Computed values

hexagonal ScTiNi [P-62m, #189], (10-10) facet, t_film = 3.6 Å | SevenNet-0 (machine-learned potential) | surface energy σ: 1.7 J m⁻²
trigonal Ge3SeTe2 [P3m1, #156], (11-20) facet, t_film = 8.2 Å | HSE06 (remark: doubtful: it includes the strain energy of another functional's geometry) | surface energy σ: 0.2 J m⁻²
monoclinic Bi2SO6 [C2/c, #15], (001) facet, t_film = 11.7 Å | MACE-MPA-0 (machine-learned potential) | surface energy σ: 0.4 J m⁻²
orthorhombic V5Ir [Cmmm, #65], (010) facet, t_film = 18.7 Å | r2SCAN+SOC | surface energy σ: 3.3 J m⁻²